Computed values

Compound, Symmetry, System, Functional, Result
Ti3Ir2NiInAl2 (010), Amm2, 12.5 Å thick, r²SCAN, surface energy 2.77 J/m²
Zr6NO, P-31c, "neutral zirconium-site vacancy (V_Zr), 32-atom supercell", mBEEF, average DOS within approximately ±0.4 eV of the Fermi level 0.724 states/eV per atom
Au3TaSe2S2, Cmm2, -, HSE, computed Eg 1.28 eV
ZrTi5C6, C2/m, -, r²SCAN, ΔHf -1.00 eV atom⁻¹